DFT results

Sc3CoAg2 [Cmmm] was studied in HSE12s, where its theoretical E_gap equals 0.00 eV. Within HSE03, LuSc3Nb4Si4 [I4mm] is found to have a theoretical E_gap of 0.00 eV. Within HSE06, zinc nitride fluoride [#70] is found to have a theoretical E_gap of 1.57 eV. Experiment gives Zn2NF (phase not stated) a band gap of 2.8 eV. The (100) surface plane of strontium copper rhodium antimonide (SrCuRhSb2) [#129] (4.5 Å thick) was studied in v2-sregTM, where its theoretical E_gap equals 0.00 eV. Within HSE06, the (100) surface plane of beryllium cadmium selenide (BeCdSe2) [#31] (5.8 Å thick) is found to have a theoretical E_gap of 3.06 eV. The (100) surface of Cd5S3SeTe [Imm2] (6.4 Å film) was studied in HSE06, where its theoretical E_gap equals 1.94 eV. calcium nickel copper silicide (Ca2Ni3CuSi2) [#156] was studied in HSE12s, where its theoretical E_gap equals 0.00 eV. Within MS1, tantalum disulphide [#136] is found to have a theoretical E_gap of 0.00 eV. Within PBEsol, intermetallic Sc2HfIn3 [#123] is found to have a theoretical E_gap of 0.00 eV. A 2D sheet of BiTe2Br4 [#2] (1 monolayer) was studied in HSE06+D3, where its theoretical E_gap equals 1.60 eV. ZrCoSi3 [Cmmm] was studied in LDA, where its theoretical E_gap equals 0.00 eV. Within HSE06+D3(BJ), a 2D sheet of HfZrS2Se2 [#12] (3-layer-thick film) is found to have a theoretical E_gap of 1.41 eV. Within HSE06, the (110) surface plane of intermetallic ScZr5Ru4 [#123] (9.2 Å thick) is found to have a theoretical E_gap of 0.00 eV. Within HSE12s, the (001) surface plane of BaH4O2Br2 [#15] (11.4 Å thick) is found to have a theoretical E_gap of 5.66 eV. Within optPBE-vdW, the (11-20) surface of SrGe2 [R-3m] (4.1 Å film) is found to have a theoretical E_gap of 0.00 eV. Within HSE06, a (110) slab of Hf3SiN (around 10 Å in thickness, indices relative to the ordered structure's axes) is found to have a theoretical E_gap of 0.00 eV. Within HISS, intermetallic HfCo6Ga5 [#65] is found to have a theoretical E_gap of 0.00 eV. The (100) surface plane of Ti6CN2O3 [#12] (12.8 Å thick) was studied in HSE06, where its theoretical E_gap equals 0.00 eV. The (100) surface plane of TiSiNbGe3 [#5] (6.4 Å thick) was studied in PBEsol, where its theoretical E_gap equals 0.00 eV. Within HSE06, the (11-20) surface plane of hafnium zirconium nitride (Hf3ZrN3) [#160] (4.8 Å thick) is found to have a theoretical E_gap of 0.00 eV. intermetallic Ni2CuIn2 [#164] was studied in HSE06, where its theoretical E_gap equals 0.00 eV. The (110) surface plane of intermetallic Ti4AgZn [#123] (4.2 Å thick) was studied in PBEsol, where its theoretical E_gap equals 0.00 eV. Within HSE06, the (100) surface plane of intermetallic CaAu2Al [#62] (7.5 Å thick) is found to have a theoretical E_gap of 0.00 eV. Within MN12-SX, Na2TlPO4 [#121] is found to have a theoretical E_gap of 4.64 eV. Within mBJ, Mg2Ag4SnGeSe8 [#5] is found to have a theoretical E_gap of 1.36 eV. Within PBEsol, Sr2CaCr3Ni3P6 [F222] is found to have a theoretical E_gap of 0.00 eV. Au4InSnSb2 [Fmmm] was studied in PBEsol, where its theoretical E_gap equals 0.00 eV. Within HSE06, Li2TeF6 [P-31m] is found to have a theoretical E_gap of 5.46 eV. Within HISS, the (110) surface of NiTeO4 [Imma] (8.5 Å film) (remark: not the ground state) is found to have a theoretical E_gap of 2.23 eV. Within PBEsol, Cd5S3Se2 [#44] is found to have a theoretical E_gap of 0.66 eV. Within HSE06, a (110) slab of intermetallic MgPd2Cu (thickness: approx. 11 Å) is found to have a theoretical E_gap of 0.00 eV. The (10-10) surface plane of intermetallic WRu5 [#189] (8.2 Å thick) was studied in HSE12s, where its theoretical E_gap equals 0.00 eV.